DFT results

- tungsten diboride (Pmmn): MACE-MPA-0 (machine-learned potential) formation energy -0.33 eV per atom
- GaAl2P3 (C222_1): LDA (remark: doubtful: it includes the strain energy of another functional's geometry) formation energy -0.54 eV per atom